Q: What does vdW-DF3-opt1 give for Au2LiPO4 [I-4]?
A: The cell volume per atom is 12.3 Å³/atom.

Q: What does BLYP give for Zr on the Hf site in Hf6O [R-3] (substituted fraction x = 1/24)?
A: The near-Fermi-level density of states (DOS, window half-width ≈ 0.4 eV) is 0.620 states/eV per atom.